First-principles data

compound	case	theory	remark	common logarithm of an upper bound on the high-pressure-limit rate constant in s⁻¹ at 200 °C	common logarithm of an upper bound on the high-pressure-limit rate constant in s⁻¹ at 300 °C	common logarithm of an upper bound on the high-pressure-limit rate constant in s⁻¹ at 400 °C
gas-phase reaction Cr(Me-amd)3 → Cr(Me-amd)2 + Me-amd	Me-amd: N,N'-dimethylacetamidinato	a collision-limit estimate on r2SCAN-D4//PBE0-D3(BJ)	not checked against measurements	-13.2	-7.5	-3.4
gas-phase reaction [Hf(NHMe)4]2 → 2 Hf(NHMe)4	-	a collision-limit estimate on ωB97M-V//PBE0-D3(BJ)	not checked against measurements	3.3	6.5	8.7
gas-phase reaction CdBr → Cd + Br	-	a collision-limit estimate on ωB97M(2)//PBE0-D3(BJ)	not checked against measurements	-2.5	0.3	2.3
gas-phase reaction Ru(PF3)4 → Ru(PF3)3 + PF3	-	a collision-limit estimate on CCSD(T)//PBE0-D3(BJ)	not checked against measurements; a ground state's spin is unsure	-0.8	2.7	5.2
gas-phase reaction CF3I → CF3 + I	-	a collision-limit estimate on r2SCAN-D4//PBE0-D3(BJ)	not checked against measurements	-6.1	-2.1	0.6
gas-phase reaction Ge(OiPr)4 → Ge(OiPr)3 + OiPr	-	a collision-limit estimate on ωB97M(2)//PBE0-D3(BJ)	not checked against measurements	-23.1	-15.4	-9.9
gas-phase reaction ZrBr → Zr + Br	-	a collision-limit estimate on r2SCAN-D4//PBE0-D3(BJ)	not checked against measurements; spin-orbit coupling is treated only roughly; a ground state's spin is unsure	-33.3	-25.0	-19.1
gas-phase reaction BCl2(NEt2) → BCl2 + NEt2	-	a collision-limit estimate on r2SCAN-D4//PBE0-D3(BJ)	not checked against measurements	-32.8	-23.6	-17.1
gas-phase reaction ZnH(NMe2) → Zn(NMe2) + H	-	a collision-limit estimate on CCSD(T)//PBE0-D3(BJ)	not checked against measurements	-21.7	-15.0	-10.2
gas-phase reaction GeMe(OMe)3 → Ge(OMe)3 + Me	-	a collision-limit estimate on CCSD(T)//PBE0-D3(BJ)	not checked against measurements	-20.1	-13.5	-8.8
gas-phase reaction [In(NH2)]2 → 2 In(NH2)	-	a collision-limit estimate on ωB97M(2)//PBE0-D3(BJ)	not checked against measurements	5.0	7.2	8.8
gas-phase reaction Ru(C6H6)(C4H6) → Ru(C6H6) + butadiene	C4H6: butadiene	a collision-limit estimate on CCSD(T)//PBE0-D3(BJ)	not checked against measurements	-20.5	-13.4	-8.5
gas-phase reaction SiF2(OH)2 → SiF(OH)2 + F	-	a collision-limit estimate on CCSD(T)//PBE0-D3(BJ)	not checked against measurements	-58.4	-45.2	-35.9
gas-phase reaction TiCpEt3 → TiCpEt2 + Et	-	a collision-limit estimate on CCSD(T)//PBE0-D3(BJ)	not checked against measurements	-4.9	-0.6	2.4
gas-phase reaction SiCl3(NEt2) → SiCl2(NEt2) + Cl	-	a collision-limit estimate on r2SCAN-D4//PBE0-D3(BJ)	not checked against measurements	-32.0	-23.4	-17.4
gas-phase reaction GaBr3(py) → GaBr3 + pyridine	py: pyridine	a collision-limit estimate on ωB97M-V//PBE0-D3(BJ)	not checked against measurements	2.9	5.5	7.3